Simulation summary

* HfPbSi₄N₈ (R3m, no. 160): DFT-LDA (remark: doubtful: it includes the strain energy of another functional's geometry) energy of mixing from HfSi2N4 and PbSi2N4 in the R3m structure 51.49 meV/atom